[PET-OMAD-S (machine-learned potential)] Ba4Te3S (Pm-3m): formation energy referenced to the Fm-3m phases of BaS and BaTe = 58.27 meV per atom